Computed values

With hybrid DFT (HSE06), we obtain for an iron–cadmium defect pair (Fe_Ga–Cd_Ga) in GaN (charge -1, spin 5/2, about Cs symmetry, nucleus: Ga with 4 N at 1.94 to 1.95 Å, 3.19 Å from the atom with the most spin, mean of 2 alike) (remark: the isotropic part lacks core polarization) an isotropic ⁶⁹Ga hyperfine coupling a of 5.69 MHz and an axial ⁶⁹Ga hyperfine coupling b (A∥ = a + 2b) of 0.89 MHz.